Task: estimate the r2SCAN+rVV10 result for ZnB4Sb3 (P1).
Answer: net moment 0.00 μB per atom

Task: estimate the r2SCAN meta-GGA result for Bi3MnFe3ThO12 (R3).
Answer: density 8.40 g/cm³ and cohesive energy 5.08 eV/atom

Task: estimate the r2SCAN meta-GGA result for Mn4CuZnGa2 (R-3m) (remark: the magnetic order is undecided).
Answer: net moment 0.00 μB per atom

Q: What does r2SCAN+U give for orthorhombic Ge3MoO6 (C2221, no. 20)?
A: The density is 4.57 g/cm³ and the energy above competing phases is 176 meV/atom.